Simulation summary

| Crystal | Space group | lab value | Theory | Shear modulus G [GPa] | Modulus of elasticity in tension [GPa] |
|---|---|---|---|---|---|
| Na2Zn3O4 | C2/c | - | r²SCAN | 33 | 85 |
| Pt3IrS4 | Cmmm | - | r²SCAN | 36 | 98 |
| Ho3Pd2Ge3 | Cmcm | - | r²SCAN | 58 | 147 |
| SrLa3Al8 | R3m | - | r²SCAN | 47 | 115 |
| Hf6Ta3Sn4C6 | P-3m1 | - | LDA | 100 | 251 |
| LaOsIrB2 | Fdd2 | - | r²SCAN | 67 | 181 |
| Hf2ZrO5S | P21/c | - | r2SCAN+rVV10 | 95 | 240 |
| CuAu-ordered InGaSb2 | P-4m2 | - | r2SCAN+rVV10 | 27 | 69 |
| Ca5Mg4(AsO4)6 | I4_122 | - | r²SCAN | 59 | 150 |
| FeAl2Te4 | I-4 | - | r²SCAN | 16 | 41 |
| LaBC7 | Cmcm | - | r²SCAN | 90 | 228 |
| ThRu3 | Pmma | - | r²SCAN | 68 | 177 |
| Y2HfO5 | Cmcm | - | r²SCAN | 51 | 139 |
| MgHf4N5 | I4/m | - | r²SCAN | 182 | 443 |
| Ti3CuC2 | P63/mmc | - | PBEsol | 45 | 123 |
| TlNb13O33 | Pmmm | - | r²SCAN | 35 | 90 |
| Si2SeS3 | P21/c | - | r²SCAN | 9 | 21 |
| TiInB | P-6m2 | - | r²SCAN | 71 | 179 |
| BiInS3 | Pm | - | r2SCAN+rVV10 | 11 | 30 |
| Zr2O3(OH)2 | P21/c | - | r²SCAN | 65 | 162 |
| cuprous oxide | P2_1/m | Cu2O (Cu2O type, Pn-3m): shear modulus = 10.3 GPa (293 K, Hill average from single-crystal elastic constants, ultrasonic pulse); Cu2O (cuprite, Pn-3m): Young's modulus = 30.12 GPa | r2SCAN+U+rVV10 | 7 | 21 |
| Ca3C16Br2 | R-3m | - | r2SCAN+rVV10 | 79 | 193 |
| ThAl3 | P6_3/mmc | - | r²SCAN | 46 | 117 |
| half-Heusler lithium zinc nitride | - | - | r2SCAN+rVV10 | 97 | 234 |
| KLa4InTe4 | P2/m | - | r2SCAN+rVV10 | 21 | 54 |
| Ti3AlB4 | P63/mmc | - | r²SCAN | 177 | 406 |
| ordered Li3Ba0.5Ca1.5PN4 | P-3m1 | - | r²SCAN | 63 | 148 |
| AuV2O6 | P-1 | - | r2SCAN+U | 15 | 38 |
| scandium molybdate | Pbcn | - | r2SCAN+U | 24 | 58 |
| YMg3N3 | P-31m | - | r²SCAN | 84 | 205 |
| Sc24Mg8B32F3 | P3m1 | - | r²SCAN | 82 | 198 |
| PtMo15O47 | P1 | - | r²SCAN | 36 | 77 |